Compound & Symmetry & System & Functional & Result \\
\hline
Li₄SrP₂ & R3̄m, rhombohedral & - & HSE06 & magnetic moment 0.00 μB per atom \\
In₆MoO₁₂ & R3̄, rhombohedral & temperature: 300 & Boltzmann equation in r2SCAN & mean lattice thermal conductivity at 300 K by the Boltzmann equation in r2SCAN 2.15 W/(m K) \\
VSbO₅ & P2₁/m, monoclinic & - & r2SCAN+rVV10 & density 5.17 g/cm³; energy above competing phases 120 meV/atom; cohesive energy 5.03 eV/atom \\
LiOCN & R3m & - & r²SCAN & electronic permittivity 2.45; lowest optical vibration at Γ 84 cm⁻¹; highest vibration at Γ, with the longitudinal shift 2368 cm⁻¹ \\